{"formula": "Hf5PtZn4", "sg": "P4/mmm", "xc": "r2SCAN", "nearest neighbours (Hf–Zn) [Å]": 2.83, "nearest neighbours (Hf–Pt) [Å]": 2.84}
{"formula": "In3HfF7", "sg": "Cm", "xc": "r2SCAN shifted to the HSE06 gap", "onset of direct absorption at 1 per μm [eV]": 3.61, "calculated onset above band gap [eV]": 0.48, "onset of direct absorption at 10 per μm [eV]": 3.70, "direct absorption at 589 nm [per μm]": 0.00, "efficiency of an ideal solar cell 0.5 μm thick by direct absorption [%]": 0.7}
{"formula": "AgPdF6", "sg": "Cc", "xc": "r2SCAN", "effective density of valence states at 300 K [per cm³]": 8.3e+20, "distance to the next valence band of its spin [eV]": 0.00, "distance to the valence top of the other spin [eV]": 0.14}
{"formula": "Bi3S4Cl", "sg": "C2/m", "xc": "r2SCAN+rVV10", "field gradient Vzz (Cl) [×10²¹ V/m²]": -8.11, "field gradient's asymmetry (Cl)": 0.56, "quadrupole coupling size (Cl) [MHz]": 16.0, "highest NQR line (Cl) [MHz]": 8.41}
{"formula": "Ba2BiV3O11", "sg": "P21/c", "xc": "r2SCAN", "nearest neighbours (V–O) [Å]": 1.66, "nearest neighbours (Bi–O) [Å]": 2.23, "nearest neighbours (Ba–O) [Å]": 2.76}
{"formula": "Ti2Pd6Pt", "sg": "C2/m", "xc": "r2SCAN", "unscreened plasma energy of free electrons [eV]": 3.05, "least unscreened plasma energy over polarisations [eV]": 2.69, "lowest plasmon [eV]": 9.08, "sunlight absorbed by an opaque piece [%]": 37, "daylight through a 10 nm film [%]": 9, "width of hyperbolic range [eV]": 0.00}
{"formula": "ordered CaI1.5Cl0.5", "sg": "C2/m", "xc": "r2SCAN + SOC", "valence spin splitting [meV]": 0.00, "valence spin splitting coefficient α [eV Å]": 0.00, "conduction spin splitting [meV]": 0.00, "conduction spin splitting coefficient α [eV Å]": 0.00}
{"formula": "Ti12NbSn3", "sg": "Pmmm", "xc": "r2SCAN", "electrons per atom (filled shells, Ti 3d)": 2.9, "band centre from the Fermi level (filled shells, Ti 3d) [eV]": -1.19, "electrons per atom (filled shells, Nb 4d)": 4.5, "band centre from the Fermi level (filled shells, Nb 4d) [eV]": -1.43, "electrons per atom (filled shells, Sn 5s)": 1.4, "band centre from the Fermi level (filled shells, Sn 5s) [eV]": -8.27}
{"formula": "ZrTi2Si", "sg": "Cmcm", "xc": "r2SCAN", "states at the Fermi level per eV per atom of its element (Zr 4d)": 0.76, "states at the Fermi level per eV per atom of its element (Ti 3d)": 1.28, "states at the Fermi level per eV per atom of its element (Si 3p)": 0.12}
{"formula": "Rb2Na5O2Cl3", "sg": "I4/mmm", "xc": "r2SCAN", "energy above hull [meV/atom]": 41, "cohesive energy [eV/atom]": 3.10, "density [g/cm³]": 2.65}
{"formula": "LiSrPu2N4", "sg": "Cmcm", "xc": "r2SCAN", "sizes of spin moments (with spin-orbit coupling, Pu) [μB]": 3.11}
{"formula": "SbO2F", "sg": "C2/c", "xc": "r2SCAN", "electron mass (at 9° from c) [m_e]": 0.42, "electron mass (at 9° from the normal to the bc plane) [m_e]": 0.61, "electron mass (along b) [m_e]": 0.62}